DFT results

HSE06@PBE predicts that β-Ge₃N₄ ((0001) in-plane biaxial strain of +1%, no out-of-plane cell relaxation) has a theoretical bandgap energy of 2.86 eV.

rVV10 predicts that Ge2SbScTe5 [P3m1] (+1.2% biaxial strain in the (0001) plane) has a strain-induced change in total energy of 1.854 meV/atom and an average in-plane stress (σ_xx + σ_yy)/2 (tensile > 0) of 0.913 GPa.

DFT-LDA predicts that Ta₂NbN₃ [Cm] (-0.8% biaxial strain parallel to (001)) has a near-Fermi-level density of states (DOS, window half-width ≈ 0.2 eV) of 0.057 states/eV per atom, a strain-induced change in total energy of 3.390 meV/atom and an average in-plane stress (σ_xx + σ_yy)/2 (tensile > 0) of -6.571 GPa.

PET-MAD-S 1.6 (machine-learned potential) gives Rb₂SnBr₃I₃ [Fmm2] a lowest ω_opt(Γ) (< 0 if imaginary) of -30.64 cm^-1.

MACE-MPA-0 (machine-learned potential) gives FeCoNi6 [P4/mmm] (remark: without LO-TO splitting) a maximum zone-center phonon frequency (no LO-TO splitting) of 264 cm^-1.

DFT-LDA predicts that ordered Hf₀.₅Zr₀.₅O₂ [I4̄m2] has an average volume per atom of 13.7 Å³ per atom.

r²SCAN predicts that Sr₄Al₂PN [Amm2] (in the Sr₄In₂PN lattice) has an average nearest-neighbor distance ⟨d_NN⟩ of 2.817 angstrom and a ⟨d_NN⟩ (Al site, 2-fold coordination) of 3.047 angstrom.

rev-vdW-DF2 gives GeSi₆C₇ [R3m] (at 1.5 GPa) an average volume per atom of 11.0 Å³ per atom.

DFT-LDA gives InGa3Te4 [P3m1] (+1.5% biaxial strain in the (0001) plane) (remark: doubtful) a near-Fermi-level density of states (DOS, window half-width ≈ 0.2 eV) of 0.026 states/eV per atom.

When K3NaS2O8 (P-3m1) is measured, the refractive index is 1.499 (glaserite, at 589 nm, along c, 298 K) and the size of the birefringence is 0.006 (glaserite). GGA-PBEsol gives K3NaS2O8 [P-3m1] a lowest ω_opt(Γ) (< 0 if imaginary) of 36.14 cm^-1, a direction-averaged optical dielectric constant of 2.371, a directionally averaged long-wavelength refractive index of 1.540 and a double refraction (n_e − n_o) of 0.014.

rev-vdW-DF2 predicts that Li2H6SeSO10 [P1] has an electron band mass of 0.89 mₑ.

GGA-PBE predicts that HfZrTi₂Se₈ [Pmm2] (remark: doubtful: it includes the strain energy of another functional's geometry) has a heat of formation of -1.08 eV per atom.